Mg4CuAg2 (R-3m) was studied in r2SCAN, where its crystal density equals 4.705 g/cm3, its mean distance to the closest neighbouring atom equals 2.746 Å, its a equals 4.577 Å, its lattice parameter c equals 21.97 Å and its ⟨d⟩ from the Cu site to its 14 NNs equals 2.961 Å.
Ba3CoN2O (P4/mmm) was studied in LAK, where its net magnetization equals 0.43 μ_B/atom.